compound	space group	case	method	result
ordered AlP0.5As0.5	P3m1, #156	+0.5% uniaxial strain along [11-20]	LDA	theoretical bandgap 1.17 eV
Ga3AsSb2	Imm2, #44	-1.6% uniaxial strain along [100]	PET-OMAD-S (machine-learned potential)	elastic strain energy 1.636 meV atom⁻¹; applied uniaxial stress (σ > 0 for tension) -1.270 GPa